{"formula": "tin tungstate", "sg": "I41md", "xc": "r2SCAN meta-GGA", "unit cell dimension a [Å]": 6.656, "length of lattice vector c [Å]": 6.502}
{"formula": "Ag11CuSn4", "sg": "Pmm2", "case": "Ge substituting for Sn (site 1 of 4), 25% Ge", "xc": "DFT (PBE)", "unit cell dimension a [Å]": 4.784, "b-axis length [Å]": 6.023, "length of lattice vector c [Å]": 10.37, "average distance from the dopant site to its 12 nearest neighbors [Å]": 2.957, "relative change in volume per atom [%]": -1.971}